Simulation summary

Task: estimate the r²SCAN with half a core hole result for an O atom (neighbours Ga at 1.85 Å (which has 4 O), Ga at 1.85 Å (4 O), Ga at 2.04 Å (6 O); 2.68 Å from the defect) at an O vacancy (charge +2; the missing O was bonded to 2 In and 1 Ga; nearest metals In at 2.4 Å, Ga at 2.6 Å, Ga at 2.8 Å, In at 3.0 Å and Ga at 3.2 Å) in amorphous In-Ga-Zn-O (In:Ga:Zn = 1:2:1) (remark: such values missed their lab check; a learned potential made the glass).
Answer: O K-edge XAS onset shift vs. the same atom in the defect-free structure 0.11 eV and O K-edge XAS spectral centroid relative to that of the same atom in the absence of the defect -0.11 eV

Task: estimate the r²SCAN with half a core hole result for an O atom (neighbours Ga at 1.86 Å (which has 4 O), Zn at 1.98 Å (5 O), Ga at 2.09 Å (6 O), In at 2.39 Å (3 O); 3.49 Å from the defect) at an O vacancy (charge 0; the missing O was bonded to 1 In, 1 Ga and 2 Zn; nearest metals In at 1.5 Å, Ga at 1.8 Å, Zn at 2.2 Å, Zn at 2.7 Å and Ga at 3.5 Å) in amorphous InGaZnO4 generated with a cooling rate of 3 K/ps (remark: such values missed their lab check; a learned potential made the glass; includes a lasting rearrangement of the glass).
Answer: O K-edge XAS onset shift vs. the same atom in the defect-free structure 0.13 eV and O K-edge XAS spectral centroid relative to that of the same atom in the absence of the defect -0.10 eV

Task: estimate the r²SCAN with half a core hole result for an O atom (of a hydroxyl; neighbours In at 2.15 Å (which has 5 O), In at 2.20 Å (6 O), Zn at 2.27 Å (5 O); H at 0.973 Å; 0.97 Å from the defect) at interstitial H (charge +1; as a hydroxyl; nearest metals Zn at 2.3 Å, In at 2.4 Å, In at 2.5 Å, Zn at 2.6 Å and In at 3.0 Å) in amorphous In-Ga-Zn oxide (In:Ga:Zn = 5:1:6) (remark: such values missed their lab check; a learned potential made the glass).
Answer: O K-edge XAS onset shift vs. the same atom in the defect-free structure 2.30 eV and O K-edge XAS spectral centroid relative to that of the same atom in the absence of the defect 1.32 eV

Q: What does r²SCAN with a full core hole give for an O atom (of a hydroxyl; neighbours Ga at 1.91 Å (which has 4 O), In at 2.22 Å (6 O), In at 2.27 Å (6 O); H at 0.994 Å; 0.99 Å from the defect) at interstitial H (charge +1; as a hydroxyl; nearest metals Ga at 2.3 Å, In at 2.6 Å, In at 2.8 Å, In at 3.0 Å and In at 3.0 Å) in In-Ga-O in the amorphous phase (In:Ga at. ratio 3:1) (remark: such values missed their lab check; a learned potential made the glass)?
A: The O K-edge XAS onset shift vs. the same atom in the defect-free structure is 1.76 eV and the O K-edge XAS spectral centroid relative to that of the same atom in the absence of the defect is 1.15 eV.

Q: What does LAK with a full core hole on r²SCAN geometries give for an O atom (of a hydroxyl; neighbours Zn at 2.06 Å (which has 5 O), Ga at 2.08 Å (5 O), In at 2.12 Å (6 O); H at 0.997 Å; 1.0 Å from the defect) at interstitial H (charge +1; as a hydroxyl; nearest metals Zn at 2.5 Å, Ga at 2.5 Å, In at 2.6 Å, Ga at 2.7 Å and In at 2.8 Å) in amorphous In-Ga-Zn-O (In:Ga:Zn = 2:1:1) (remark: such values missed their lab check; a learned potential made the glass)?
A: The O K-edge XAS onset shift vs. the same atom in the defect-free structure is 2.18 eV and the O K-edge XAS spectral centroid relative to that of the same atom in the absence of the defect is 0.87 eV.

Task: estimate the r²SCAN with a full core hole result for an O atom (neighbours Zn at 1.85 Å (which has 3 O), Zn at 1.90 Å (4 O), Zn at 1.94 Å (4 O); 2.81 Å from the defect) at an O vacancy (charge 0; the missing O was bonded to 1 In, 1 Ga and 1 Zn; nearest metals Ga at 1.7 Å, In at 1.8 Å, Zn at 2.5 Å, Zn at 3.3 Å and Zn at 3.5 Å) in amorphous In-Ga-Zn-O (In:Ga:Zn = 1:3:6) (remark: such values missed their lab check; a learned potential made the glass).
Answer: O K-edge XAS onset shift vs. the same atom in the defect-free structure -0.44 eV and O K-edge XAS spectral centroid relative to that of the same atom in the absence of the defect -0.03 eV